Cd(cyanogen)(difluoropyrazine)SiF6 at +2% strain was studied in the DFT code (rVV10), where its free diameter of the channel bottleneck equals 3.54 Å, its CO<sub>2</sub> binding energy (BE) equals 36.9 kJ/mol and its C<sub>2</sub>H<sub>2</sub> binding energy (BE) equals 61.0 kJ/mol.